AuSb (space group Pnma), (001) surface, 11.2 Å film
functional: MS-PBEl
work function φ: 4.69 eV

beta-ZrSi, (100) face, thickness t = 5.6 Å
functional: AM05
work function φ: 3.42 eV

ScAu5 (space group C2/m), (010) face, thickness t = 8.1 Å
functional: HSE06
work function φ: 4.45 eV

TiCoAl (space group Cmcm), (010) surface, 10.4 Å film
functional: HSE06
work function φ: 4.38 eV

La5Ga2 (space group C2/c), (001) face, thickness t = 13.0 Å
functional: r2SCAN
work function φ: 3.10 eV

Hf4C2SbAs (space group P-6m2), (11-20) face, thickness t = 5.1 Å
functional: PBEsol
work function φ: 3.94 eV

Hf2TaSe6 (space group C2/m), 2D slab, 2-layer
functional: rVV10
work function φ: 5.07 eV

Mo2Ru3Ni (space group P3m1), (11-20) face, thickness t = 5.4 Å
functional: r2SCAN
work function φ: 4.37 eV